Simulation summary

Calculations on Be2Ir4GaAl (space group R-3m, #166) with PET-OMat-S (machine-learned potential) (remark: without LO-TO splitting) yield a highest zone-center phonon frequency of 375 cm-1. Calculations on MoAl2 (space group I4/mmm, #139) with PBEsol (remark: without LO-TO splitting) yield a highest zone-center phonon frequency of 318 cm-1. With PET-OMat-S (machine-learned potential), we obtain for B2 ThP (remark: without LO-TO splitting) a highest zone-center phonon frequency of 188 cm-1. With PBEsol, we obtain for ReO3-type WO3 (ε_biax = +2.4% in the (001) plane, all other strains zero) (remark: without LO-TO splitting) a highest zone-center phonon frequency of 562 cm-1. With PBE, we obtain for monoclinic NiTi ((010) in-plane biaxial strain of -4.5%) (remark: without LO-TO splitting) a highest zone-center phonon frequency of 268 cm-1. Calculations on CuScNF (space group P3m1, #156) with WC (remark: without LO-TO splitting) yield a highest zone-center phonon frequency of 588 cm-1. With PET-OMat-S (machine-learned potential), we obtain for Ga5PAs4 (space group R3m, #160) (remark: without LO-TO splitting) a highest zone-center phonon frequency of 343 cm-1. Calculations on Pb3ZnO4 (space group P4/mmm, #123) with r2SCAN+rVV10 (remark: without LO-TO splitting) yield a highest zone-center phonon frequency of 580 cm-1.